Simulation summary

## sodium interstitial in hydrogenated SiCN glass, 39 at.% hydrogen, in charge state +1, mean value across supercells
RPA on r²SCAN's orbitals results
remark: not checked against measurements; the glass is a bond-switching model; from 1 of 4 cells
change from r2SCAN in the barrier to migrate 10 Å from the lowest site: 0.00 eV

## an extra Na atom in amorphous Al3O3N, charge +1, mean over cells
RPA on r²SCAN's orbitals results
remark: not checked against measurements; a learned potential made the glass; a lower path may be missing; from 1 of 2 cells
change from r2SCAN in the barrier to migrate 10 Å from the lowest site: 0.01 eV

## extra Na atom in amorphous SiOₓ with x = 1.75, in charge state +1, mean value across supercells
RPA on r²SCAN's orbitals results
remark: not checked against measurements; the glass is a bond-switching model; from 1 of 2 cells
change from r2SCAN in the barrier to migrate 10 Å from the lowest site: 0.04 eV

## Li_i in a-C:H with 36 at.% H, in charge state +1, mean value across supercells
RPA on r²SCAN's orbitals results
remark: not checked against measurements; the glass is a bond-switching model; from 1 of 2 cells
change from r2SCAN in the barrier to migrate 10 Å from the lowest site: -0.01 eV

## potassium interstitial in amorphous La2O3, in charge state +1, mean value across supercells
RPA on r²SCAN's orbitals results
remark: not checked against measurements; a learned potential made the glass; a lower path may be missing; a saddle is unconfirmed; from 1 of 3 cells
change from r2SCAN in the barrier to migrate 10 Å from the lowest site: 0.27 eV

## isolated Na atom dissolved in sp²-bonded a-BN, in charge state +1, mean value across supercells
RPA on r²SCAN's orbitals results
remark: not checked against measurements; the glass is a bond-switching model; from 1 of 3 cells
change from r2SCAN in the barrier to migrate 10 Å from the lowest site: -0.06 eV